| compound | symmetry | functional | result |
|---|---|---|---|
| dibarium nitride | R-3m | PBEsol | coherence length without defects 150 nm; product of λ and the phonons' mean square energy 258 meV²; spread of the superconducting gap over the Fermi surface 65 %; London penetration depth without defects 109 nm; logarithmic mean energy of the phonons that couple 15.9 meV |
| B2 LuMg | - | PBEsol | coherence length without defects 2901 nm; product of λ and the phonons' mean square energy 98 meV²; London penetration depth without defects 50 nm; logarithmic mean energy of the phonons that couple 10.2 meV |
| B1 scandium monosulfide | - | PBEsol | coherence length without defects 100 nm; product of λ and the phonons' mean square energy 329 meV²; spread of the superconducting gap over the Fermi surface 57 %; London penetration depth without defects 38 nm; logarithmic mean energy of the phonons that couple 18.1 meV |
| Ti2InH2 | I4/mmm | r2SCAN | coherence length without defects 3400 nm; London penetration depth without defects in r2SCAN 60 nm; product of λ and the phonons' mean square energy in r2SCAN 465 meV²; logarithmic mean energy of the phonons that couple in r2SCAN 22.4 meV |
| YZn5 | P6/mmm | PBEsol | coherence length without defects 2187 nm; product of λ and the phonons' mean square energy 86 meV²; London penetration depth without defects 46 nm; logarithmic mean energy of the phonons that couple 12.0 meV |
| KHg2 | Imma | PBEsol | coherence length without defects 279 nm; product of λ and the phonons' mean square energy 23 meV²; spread of the superconducting gap over the Fermi surface 82 %; London penetration depth without defects 60 nm; logarithmic mean energy of the phonons that couple 4.1 meV |
| TaNb | Cmme | PBEsol | coherence length without defects 30 nm; product of λ and the phonons' mean square energy 274 meV²; spread of the superconducting gap over the Fermi surface 23 %; London penetration depth without defects 34 nm; logarithmic mean energy of the phonons that couple 13.1 meV |
| IrCd4 | Im-3m | PBEsol | coherence length without defects 674 nm; product of λ and the phonons' mean square energy 51 meV²; London penetration depth without defects 60 nm; logarithmic mean energy of the phonons that couple 8.3 meV |
| Nb2BN | Cmcm | PBEsol | coherence length without defects 311 nm; product of λ and the phonons' mean square energy 670 meV²; spread of the superconducting gap over the Fermi surface 272 %; London penetration depth without defects 49 nm; logarithmic mean energy of the phonons that couple 25.8 meV |
| LuMo2Ga4 | I4/mmm | PBEsol | coherence length without defects 1384 nm; product of λ and the phonons' mean square energy 150 meV²; London penetration depth without defects 54 nm; logarithmic mean energy of the phonons that couple 16.3 meV |
| Ti3Nb3HgIn | Pmm2 | PBEsol | coherence length without defects 170 nm; product of λ and the phonons' mean square energy 197 meV²; spread of the superconducting gap over the Fermi surface 38 %; London penetration depth without defects 67 nm; logarithmic mean energy of the phonons that couple 15.6 meV |
| LiMgAgHg | F-43m | PBEsol | coherence length without defects 4656 nm; product of λ and the phonons' mean square energy 108 meV²; London penetration depth without defects 30 nm; logarithmic mean energy of the phonons that couple 7.6 meV |
| Ti3NbPb2C2 | P3m1 | PBEsol | coherence length without defects 134 nm; product of λ and the phonons' mean square energy 599 meV²; spread of the superconducting gap over the Fermi surface 127 %; London penetration depth without defects 58 nm; logarithmic mean energy of the phonons that couple 20.8 meV |
| CaPdH2 | P4/mmm | PBEsol | coherence length without defects 4704 nm; product of λ and the phonons' mean square energy 1896 meV²; London penetration depth without defects 38 nm; logarithmic mean energy of the phonons that couple 37.1 meV |
| In2Pb4Sn | I4/mmm | PBEsol | coherence length without defects 126 nm; product of λ and the phonons' mean square energy 51 meV²; spread of the superconducting gap over the Fermi surface 28 %; London penetration depth without defects 36 nm; logarithmic mean energy of the phonons that couple 5.2 meV |
| Hf6RuPb2 | P-62m | PBEsol | coherence length without defects 117 nm; product of λ and the phonons' mean square energy 95 meV²; spread of the superconducting gap over the Fermi surface 50 %; London penetration depth without defects 70 nm; logarithmic mean energy of the phonons that couple 9.3 meV |
| pyrite-type gold diantimonide | - | PBEsol | coherence length without defects 3550 nm; product of λ and the phonons' mean square energy 43 meV²; London penetration depth without defects 48 nm; logarithmic mean energy of the phonons that couple 7.4 meV |
| LiSc2Os | Fm-3m | PBEsol | coherence length without defects 3950 nm; product of λ and the phonons' mean square energy 214 meV²; London penetration depth without defects 53 nm; logarithmic mean energy of the phonons that couple 17.5 meV |
| NbS | P-6m2 | PBEsol | coherence length without defects 176 nm; product of λ and the phonons' mean square energy 468 meV²; spread of the superconducting gap over the Fermi surface 76 %; London penetration depth without defects 39 nm; logarithmic mean energy of the phonons that couple 24.4 meV |
| TcIr7 | Fm-3m | PBEsol | coherence length without defects 741 nm; product of λ and the phonons' mean square energy 176 meV²; London penetration depth without defects 28 nm; logarithmic mean energy of the phonons that couple 19.1 meV |
| LaTh2 | R-3m | PBEsol | coherence length without defects 124 nm; product of λ and the phonons' mean square energy 58 meV²; spread of the superconducting gap over the Fermi surface 43 %; London penetration depth without defects 55 nm; logarithmic mean energy of the phonons that couple 7.8 meV |
| LiSn | P2/m | PBEsol | coherence length without defects 1280 nm; product of λ and the phonons' mean square energy 128 meV²; London penetration depth without defects 35 nm; logarithmic mean energy of the phonons that couple 11.2 meV |
| SrRh6As4 | P-6m2 | PBEsol | coherence length without defects 1133 nm; product of λ and the phonons' mean square energy 139 meV²; London penetration depth without defects 76 nm; logarithmic mean energy of the phonons that couple 16.4 meV |
| Ti3C2As | P63/mmc | PBEsol | coherence length without defects 45 nm; product of λ and the phonons' mean square energy 1019 meV²; spread of the superconducting gap over the Fermi surface 50 %; London penetration depth without defects 62 nm; logarithmic mean energy of the phonons that couple 28.2 meV |
| Laves phase RbBi2 | - | PBEsol | coherence length without defects 224 nm; product of λ and the phonons' mean square energy 36 meV²; spread of the superconducting gap over the Fermi surface 47 %; London penetration depth without defects 44 nm; logarithmic mean energy of the phonons that couple 5.8 meV |
| ScZn2 | P63/mmc | PBEsol | coherence length without defects 178 nm; product of λ and the phonons' mean square energy 171 meV²; spread of the superconducting gap over the Fermi surface 49 %; London penetration depth without defects 73 nm; logarithmic mean energy of the phonons that couple 16.8 meV |
| CuAl2-type Ta2Ni | - | PBEsol | coherence length without defects 108 nm; product of λ and the phonons' mean square energy 178 meV²; spread of the superconducting gap over the Fermi surface 47 %; London penetration depth without defects 63 nm; logarithmic mean energy of the phonons that couple 14.2 meV |
| AuPb | P63/mmc | PBEsol | coherence length without defects 2726 nm; product of λ and the phonons' mean square energy 27 meV²; London penetration depth without defects 33 nm; logarithmic mean energy of the phonons that couple 5.9 meV |
| La3Al | Pm-3m | PBEsol | coherence length without defects 16 nm; product of λ and the phonons' mean square energy 124 meV²; spread of the superconducting gap over the Fermi surface 20 %; London penetration depth without defects 72 nm; logarithmic mean energy of the phonons that couple 7.4 meV |
| TiMo2AlC2 | P63/mmc | PBEsol | coherence length without defects 218 nm; product of λ and the phonons' mean square energy 665 meV²; spread of the superconducting gap over the Fermi surface 31 %; London penetration depth without defects 72 nm; logarithmic mean energy of the phonons that couple 27.1 meV |
| ReTc3 | P-6m2 | PBEsol | coherence length without defects 101 nm; product of λ and the phonons' mean square energy 274 meV²; spread of the superconducting gap over the Fermi surface 21 %; London penetration depth without defects 37 nm; logarithmic mean energy of the phonons that couple 18.5 meV |
| ZrTiTe4 | P2/m | PBEsol | coherence length without defects 3856 nm; product of λ and the phonons' mean square energy 97 meV²; London penetration depth without defects 72 nm; logarithmic mean energy of the phonons that couple 13.3 meV |